Computed values

Within r2SCAN, an H atom (neighbours Ga at 1.57 Å (which has 3 O); nearest O at 2.74 and 2.78 Å) at interstitial H (charge -1; as H on metal; nearest metals Ga at 1.6 Å, Ga at 2.4 Å, Zn at 2.5 Å, Zn at 3.0 Å and In at 3.5 Å) in amorphous In-Ga-Zn oxide (In:Ga:Zn = 2:2:1) (remark: such values missed their lab check, which had only other elements; a learned potential made the glass; usually not the lowest form at this charge; includes a lasting rearrangement of the glass) is found to have a ²H quadrupole coupling C_Q (eQV_zz/h) of 0.074 MHz and an asymmetry parameter of the nuclear quadrupole interaction of 0.07.
Within PBEsol + Boltzmann transport with a constant mean free path, silver subfluoride (Ag2F) (P-3m1) (r2SCAN structure) (remark: not checked against measurements) is found to have a transverse orbital magnetoresistance Δρ/ρ at Bλ = 100 T nm (averaged over three axes) of 0.14 %, a transverse orbital magnetoresistance Δρ/ρ at Bλ = 1000 T nm (averaged over three axes) of 10 %, an orbital contribution to the longitudinal magnetoresistance at Bλ = 100 T nm, averaged over x, y and z of 0.034 % and an orbital contribution to the longitudinal magnetoresistance at Bλ = 1000 T nm, averaged over x, y and z of 2.7 %.
adsorbed Si2H6 on θ-phase TaN(0001) with every next-layer N site taken by NH (coverage 1.12 × 10¹⁴ cm⁻², molecular state) was studied in r2SCAN+rVV10 (remark: not checked against measurements; an idealized termination), where its adsorption energy (negative if bound) equals -0.32 eV.
The reaction Si-H + H2 → Si-H + H2 of one molecule with one Si-H bond in hydrogenated amorphous Si network (H12Si108) in which 10% of the atoms are H (at one 1.5 Å bond picked for a low product, with the attacked Si bonded to 1 H and 3 Si, and the leaving H to 1 Si, in the product) was studied in r2SCAN+rVV10 (remark: a learned potential made the glass), where its Si–H distance (attacked atom to the molecule's attacking atom) equals 1.50 Å.
Within ωB97M-V//PBE0-D3(BJ), the gas-phase reaction HfBr4 + H2S → HfBr3(SH) + HBr (remark: not checked against measurements) is found to have a ΔH_298K for the reaction of 64.0 kJ mol⁻¹, a G(products) − G(reactants) at 298 K and 1 bar of 57 kJ mol⁻¹, a G(products) − G(reactants) at 500 K and 1 bar of 52 kJ mol⁻¹ and a G(products) − G(reactants) at 700 K and 1 bar of 47 kJ mol⁻¹.
Within LAK on r2SCAN geometries, an O atom (bonded to 2 Ga and 2 Zn at 1.88 to 2.07 Å) in amorphous In-Ga-Zn-O (In:Ga:Zn = 1:4:1) (defect-free quenched configuration #2) (remark: such values missed their lab check; a learned potential made the glass) is found to have a ¹⁷O NMR quadrupolar coupling parameter C_Q of -2.83 MHz.
MoOCl4 adsorbed on a bare TiSi2 (C54) (001) slab (coverage 0.64 per nm², reacted: split into MoCl2 (on Si and Ti), O (on Si and Ti) and 2 × Cl (on Ti), 1 Mo-O and 2 Mo-Cl bonds opened) was studied in optB88-vdW (remark: not checked against measurements; the thin slab distorts; the surface is metastable, as it has a lower form; other products may be lower), where its E_ads for reactive adsorption from the gas phase (negative if exothermic) equals -7.33 eV.
A Zn atom (bonded to 4 O; 2.64 Å from the defect) at interstitial H (charge -1; as H on metal; nearest metals Zn at 1.6 Å, Zn at 1.7 Å, Zn at 2.6 Å, Zn at 2.6 Å and Zn at 2.8 Å) in amorphous indium zinc oxide with an atomic In:Zn ratio of 1:3 was studied in LAK on r2SCAN geometries (remark: such values missed their lab check; a learned potential made the glass; usually not the lowest form at this charge; includes a lasting rearrangement of the glass), where its ⁶⁷Zn NQCC (C_Q) equals 16.4 MHz.
Within r2SCAN, the metal atom (of those within 4 Å) whose 1s level changes most at an O vacancy (charge +2) in low-density amorphous InGaZnO4 (4.75 g/cm³) (remark: such values missed their lab check; a learned potential made the glass; some sites include a lasting rearrangement of the glass) is found to have a largest magnitude of the ⁷¹Ga quadrupole coupling constant C_Q over 8 sites where the metal is Ga of 60.1 MHz and a SD (1σ) of absolute ⁷¹Ga C_Q values (8 Ga sites) of 19.8 MHz.
Within HSE06-D3//r2SCAN+rVV10, SO2 adsorbed on hydroxylated monoclinic HfO2(-111), with 2.3 terminal OH and 2.3 bridging OH per nm² (coverage 0.76 per nm², intact) (remark: not checked against measurements) is found to have an adsorption energy (negative if bound) of -1.79 eV.
Within transition-state theory on rev-vdW-DF2//r2SCAN+rVV10 (no better than guessing on published processes), the initial uptake of tetrakis(dimethylamido)hafnium after the inhibitor acetylacetone (enol) (100 Pa; a full layer wherever it stays) on bare W(110) versus methylated amorphous SiO2 (a model of SiOCH), with 2.8 Si-CH3 and 1.4 OH per nm² (precursor partial pressure 10 Pa) (remark: this method missed its lab check on sticking probabilities; first steps on ideal surfaces, not a film's selectivity; one patch of a glass that a learned potential made; the slab may have a lower form; this approach missed its lab check on selectivity; uptake on SiOCH may be too high; uptake on W(110) may be too high) is found to have a log10 of the W(110)/SiOCH uptake rate ratio at 150 °C of -23.7, a log10 of the W(110)/SiOCH uptake rate ratio at 250 °C of -21.2 and a log10 of the W(110)/SiOCH uptake rate ratio at 350 °C of -19.5.
Within r2SCAN+rVV10, the ligand transfer F* + Sn(acac)2 → acac* + SnF(acac), which hands acac to a top La atom (originally bonded to 9 F) on LaF3(0001) (1.33 nm² cell) (remark: not checked against measurements) is found to have an initial-state adsorption energy E_ads (negative values indicate binding) of -1.53 eV and a reaction energy to the adsorbed products, referenced to the separated reactants, excluding desorption of -1.17 eV.
interstitial O in amorphous In-Zn-O with an In/Zn atomic ratio of 2/1 (at a site where it rests at charge 0 as a peroxide ion, with O bonded to In at 2.26 Å, In at 2.31 Å, In at 2.34 Å, and O bonded to In at 2.22 Å, In at 2.33 Å, Zn at 2.47 Å, Fermi level at the conduction band minimum, against ½O2) was studied in HISS (remark: a learned potential made the glass; not checked against measurements, and a related check on crystals missed; a single hole may be bound too weakly; one site in one model), where its defect formation energy, q = -1 equals -0.08 eV.
Within RPBE//r2SCAN+rVV10, the reaction WCl5 → WCl4* + Cl* on pristine Cu(111) (simulation cell cross-section 0.88 nm²) (remark: r2SCAN+rVV10 missed its lab check on barriers) is found to have an activation barrier from the adsorbed state of 0.22 eV and an apparent activation energy relative to the separated reactants of 0.20 eV.
Within harmonic transition-state theory on RPBE//rev-vdW-DF2, the reaction CH2C* → CHC* + H* on Co/Si-terminated CoSi2(110) is found to have a lg(k_fwd/s⁻¹) at 200 °C of 1.6, a lg(k_fwd/s⁻¹) at 300 °C of 3.6, a lg(k_fwd/s⁻¹) at 400 °C of 5.1 and a log₁₀(k_−1/s⁻¹), reverse step, per site with θ = 1 for each reacting adsorbate, T = 300 °C of 7.1.
Within r2SCAN+rVV10//rev-vdW-DF2, dissociation of adsorbed SiBr3I into SiBr3* and I* on Si-terminated t-WSi2(112) (tetragonal) (remark: not checked against measurements; an adsorbate has partly split) is found to have a ΔrE for separately adsorbed species of -1.53 eV.